First-principles data

rhombohedral BN, point defect C$_\text{N}$, 1 in 32; rVV10; substitution energy: 4.02 eV